Computed values

With HSE06, we obtain for Be2LiGaSe4 (space group I-42m, No. 121) a calculated direct band gap of 3.679 eV.